{"formula": "Pb2SO", "case": "atomically thin sheet", "xc": "SCAN", "ionization potential (IP) [eV]": 4.36}
{"formula": "LiF", "sg": "Fm-3m", "xc": "LDA", "formation energy [eV atom⁻¹]": -3.22, "lab value": "formation enthalpy -616 kJ/mol (298 K)"}